Simulation summary

Task: estimate the rVV10 result for the (001) facet of tetragonal IrCo in I41/amd (film 9.3 angstroms in thickness) (remark: doubtful).
Answer: net magnetization 0.24 μ_B/atom

Task: estimate the HSE06+D3(BJ) result for monoclinic HfZr3Se4Te4 in Cm (remark: doubtful: it includes the strain energy of another functional's geometry).
Answer: formation enthalpy -1.26 eV per atom

Q: What does EV93 give for the (001) facet of tetragonal Fe2Pt in I41/amd (film 5.6 angstroms in thickness)?
A: The electronic density of states near the Fermi level (within about 0.2 eV) is 0.935 states/eV per atom, the spin polarisation in the vicinity of the Fermi level is -70.95 % and the maximum spin magnetic moment on a single atom is 3.051 μ_B.

Q: What does mTASK give for the (111) facet of cubic Mg6Bi2N in Fm-3m (film 15.6 angstroms in thickness)?
A: The work function Φ is 2.66 eV.

Task: estimate the rev-vdW-DF2 result for the Ga_In defect in rhombohedral HgInPSe in R3m (Ga doping level: 14.3%).
Answer: calculated energy gap between occupied and unoccupied states 0.000 eV

Q: What does r2SCAN+rVV10 give for the (11-20) surface of MgCdZn2Te4 in P3m1 (11.0 Å film)?
A: The ionisation energy is 5.69 eV.

Task: estimate the HSE06+D3(BJ) result for trigonal InSiTe3 in P-31m.
Answer: calculated largest energy gap near the Fermi level 0.977 eV and calculated energy gap between occupied and unoccupied states 0.977 eV

Task: estimate the PET-OMat-S (machine-learned potential) result for CaPd2In7 in I4/mmm (remark: without LO-TO splitting).
Answer: highest Γ-point phonon frequency 187 cm^-1